compound & case & theory & remark & area share of the (011) faces [%] & area share of the (110) faces [%] & area share of the (101) faces [%] \\
\hline
Wulff shape of monoclinic (P21/c) ZrO2 & with water at a chemical potential of -1.5 eV from a free molecule's energy at 0 K, built from the faces (-101), (-111), (001), (010), (011), (100), (101), (110), (111) & r2SCAN+rVV10 & not checked against measurements & 10 & 9 & 0.0 \\